Computed values

compound	space group	theory	average volume per atom [Å3/atom]
CdMg2S3	P3m1	DFT-LDA	23.1